rev-vdW-DF2 run on reaction SiH3N(CH3)2* → N(CH3)2* + SiH3* on Ni/Si-terminated NiSi(111) precovered with 1.9 dmap per nm², 1.54 nm² cell, dmap: 1-dimethylamino-2-propoxide (remark: the layer has a lower arrangement that the search missed) finished: N–Si distance in the transition state, breaking bond = 1.98 Å, magnitude of the imaginary frequency at the transition state in the rigid-slab approximation = 554 cm-1, net Bader charge on the adsorbate in the activated complex = -0.40 e, ZPE(TS) − ZPE(reactant state) = -0.04 eV
rev-vdW-DF2 run on surface reaction SiI₂N(CH₃)₂(a) → N(CH₃)₂(a) + SiI₂(a) on (Sc,Si)-terminated ScSi(010) in the c < a < b axis convention (remark: a reactant or product has no intact minimum; further bonds break past the saddle) finished: N–Si distance in the transition state, breaking bond = 2.71 Å, magnitude of the imaginary frequency at the transition state in the rigid-slab approximation = 115 cm-1, net Bader charge on the adsorbate in the activated complex = -1.36 e, ZPE(TS) − ZPE(reactant state) = -0.06 eV